Simulation summary

tetragonal HfFe4Ge6(001) (I-42m, no. 121), 8.6 Å film
functional: r²SCAN+rVV10
remark: doubtful: it includes the strain energy of another functional's geometry
surface energy: 2.2 J/m²

orthorhombic Cd2ZnS3(100) (Pmn2_1, no. 31), 8.0 Å film
functional: r²SCAN+D4
surface energy: 0.5 J/m²

rhombohedral SrIr2CuGa4(11-20) (R-3m, no. 166), 6.3 Å film
functional: vdW-DF-cx
remark: doubtful: it includes the strain energy of another functional's geometry
surface energy: 1.3 J/m²

Na2IrO4 (C2/m), (001) surface, 10.4 Å film
functional: vdW-DF-cx
remark: doubtful: it includes the strain energy of another functional's geometry
surface energy: 0.6 J/m²

tetragonal PaCl4(001) (I4_1/amd, no. 141), 7.5 Å film
functional: r²SCAN
remark: doubtful: it includes the strain energy of another functional's geometry
surface energy: 0.2 J/m²

hexagonal CoNiCu2(11-20) (P-6m2, no. 187), 4.9 Å film
functional: GGA-PBEsol
surface energy: 2.3 J/m²

CaGaAl2 (Pnma), (001) surface, 5.6 Å film
functional: GGA-PBEsol
surface energy: 1.0 J/m²

Cd3S2Se (Cc), (010) surface, 10.9 Å film
functional: BLYP+D3
remark: doubtful: it includes the strain energy of another functional's geometry
surface energy: 0.6 J/m²